When a single silver atom substituted into the ruthenium lattice 4.6 Å beneath the (10-10) face is calculated with rev-vdW-DF2, the z(Ag) − z(top atoms of clean surface) is -4.59 angstrom, the deviation of the silver atom from the regular lattice position is 0.00 angstrom, the closest silver–ruthenium contact distance is 2.70 angstrom, the Bader charge of the silver atom is -0.14 e and the Δr<sub>max</sub> (host atoms) is 0.06 angstrom. When the gas-phase ion-pair formation e⁻ + Sn(allyl)Cl3 → Sn(allyl)Cl2⁺ (rearranged) + Cl⁻ + e⁻ is calculated with r2SCAN-D4//ωB97X-D3(BJ) (remark: not checked against measurements), the thermochemical reaction threshold ΔE(0 K) is 7.29 eV. We ran r2SCAN+rVV10 on the etch reaction CoCl2(s) + CO(g) → CoCl2(CO)(g) of bulk CoCl2 [R-3m] (remark: another spin state is close in energy) and found that its ΔE<sub>rxn</sub> per atom removed (overall reaction) is 1.51 eV. When polar orthorhombic (Pca21) HfO2 with La on 6.25% of the cation sites and W on 3.12% of the cation sites (stress-free, one quasi-random Hf29La2WO64 cell, lowest unconstrained path found for polarization reversal in 32 formula units) is calculated with DFT (LDA) (remark: not checked against measurements), the polarization switching barrier is 36.4 meV per formula unit. When a titanium-for-gallium substitution (Ti<sub>Ga</sub>) in hexagonal gallium nitride (net spin 0 μB at charge +1 and 1 μB at charge 0) is calculated with HISS + one-dimensional multiphonon theory with HSE06 coupling (remark: other routes probably dominate; depends on where the coupling is taken; such values missed their lab check badly, and real capture can be far faster), the σ<sub>n</sub> (direct multiphonon, 300 K, q = +1) is 2e-17 cm². When a surface Ni atom (bonded to 4 Si, and to Cl of the adsorbate; 0.2 Å above the adsorbate-free surface's top heavy atom; one of 2 alike) beside reacted WOCl4 (split into Cl3OW (on Ni and Si) and Cl (on Si)) on bare Pnma-NiSi(010) (shortest cell edge along b) (coverage 0.89 per nm²) is calculated with r2SCAN+rVV10 (remark: the thin slab distorts; the surface is metastable, as it has a lower form; other products may be lower), the minimum bond distance r<sub>min</sub>(Ni–Si) is 2.24 angstrom, the max. Ni-Si bond distance is 2.37 angstrom and the r(Ni_surf–Cl_ads) is 2.32 angstrom. When H2O adsorbed on a full inhibitor layer of benzotriazole (bound by benzotriazole + OH* → C6H4N3* + H2O; 2.1 per nm²) on amorphous SiO2 with 4.1 OH per nm² (1.45 nm² cell) is calculated with r2SCAN+rVV10 (remark: this method missed its lab check on layers' densities and losses; one patch of a glass that a learned potential made; the slab has a lower form), the adsorption energy for molecular (undissociated) adsorption, negative if favorable is -0.72 eV. We ran ωB97M(2)//PBE0-D3(BJ) on the gas-phase reaction GaCl2(OtBu) → GaCl(OtBu) + Cl (remark: not checked against measurements) and found that its DH_298 (bond dissociation enthalpy) is 410.8 kJ mol⁻¹. When the pre-reaction complex for the gas-phase abstraction reaction MoF<sub>6</sub> + H → MoF<sub>5</sub> + HF (doublet) is calculated with ωB97X-D3(BJ), the molybdenum–fluorine distance for the bond that the reaction cleaves is 1.82 angstrom, the Mayer bond index of the Mo-F bond that the reaction cleaves is 0.97, the r(H–F) for the bond made in the reaction is 3.51 angstrom and the Mayer bond order for the hydrogen–fluorine bond established in the course of the reaction is 0.00. When a gallium-for-aluminum substitution next to an interstitial hydrogen atom (Ga<sub>Al</sub>–H<sub>i</sub>) in wurtzite aluminum nitride [P6<sub>3</sub>mc] (charge +1, Cs symmetry) is calculated with PBEsol at r2SCAN's lattice (remark: the structure may be metastable in r2SCAN), the H-N bond distance at the defect site is 1.022 angstrom and the H···N distance from the defect H atom to the nearest acceptor it points toward is 2.501 angstrom. We ran PBEsol ΔSCF on r2SCAN+rVV10 geometries on a C atom (in C3H9AlN; bonded to 3 H and N; one of 3 alike) of reacted AlH3(NMe3) (split into C3H9AlN (on Ir) and 3 × H (on Ir)) on clean Ir(111) (coverage 0.98 per nm²) (remark: its lab check passed, but had no case like this; other products may be lower; the hole is probably overscreened in this small cell; a charge-transfer final state, so the main line may lie higher) and found that its C 1s core-level binding energy (CLBE, Fermi-level reference, aligned to one measured peak) is 287.53 eV. We ran DD-RSH-CAM on an interstitial boron atom (B<sub>i</sub>) in greenockite (cadmium sulfide) and found that its closest boron–sulfur distance, charge state +3 is 1.83 angstrom, its closest boron–sulfur distance, charge state +1 is 1.66 angstrom and its closest boron–sulfur distance, charge state 0 is 1.72 angstrom.